Calculated properties

| compound | system | method | remark | standard deviation of the full EPR spectrum due to In, Ga and H hyperfine splittings [mT] | overall ESR hyperfine broadening from In, Ga and H nuclei (standard deviation σ, single dominant nucleus excluded) [mT] | spin-density participation ratio normalised to a cell of about 170 atoms |
|---|---|---|---|---|---|---|
| a-InGaZnO4 (low density, 4.75 g/cc) | O vacancy holding one H (charge 0; as H on metal; the missing O was bonded to 1 In, 1 Ga and 1 Zn; nearest metals In at 1.7 Å, Zn at 2.2 Å, Zn at 3.2 Å, In at 3.4 Å and Ga at 3.4 Å) | HSE06 on r²SCAN geometries | not checked against measurements; a learned potential made the glass; this form is never the stable one in HSE06 | 597.3 | 12.0 | 0.021 |